Task: estimate the DFT (LDA) result for GaGdO3 in No. 161.
Answer: formation energy -3.06 eV per atom